1. a free-standing (100) film of 8 cation layers cut from tetragonal (P42/nmc) HfO2, indexed on a 3.6 × 3.6 × 5.2 Å cell, with 4 H2O taken up on each face per 37 Å² cell: one-shot HSE06 on r2SCAN+rVV10 orbitals and geometries (remark: not checked against measurements) polymorph energy of the bulk from which the slab was cut, measured from the monoclinic (P21/c) bulk 155.5 meV per cation
2. freestanding ZrO$_{2}$ membrane with (111) faces and 5 cation layers, derived from the polar oIII polymorph (Pca2_1), polar axis c, with 4 HF taken up on each face per 46 Å² cell: r2SCAN+rVV10 (remark: not checked against measurements) polymorph energy of the bulk from which the slab was cut, measured from the monoclinic (P21/c) bulk 34.8 meV per cation
3. vacuum-separated Hf$_{0.5}$Zr$_{0.5}$O$_{2}$ (112) slab containing 7 cation planes and constructed from the tetragonal structure (space group P42/nmc), indexed on a 3.6 × 3.6 × 5.2 Å cell, Hf and Zr in alternate planes, bare: HSE06 on r2SCAN+rVV10 geometries (remark: not checked against measurements) polymorph energy of the bulk from which the slab was cut, measured from the monoclinic (P21/c) bulk 124.8 meV per cation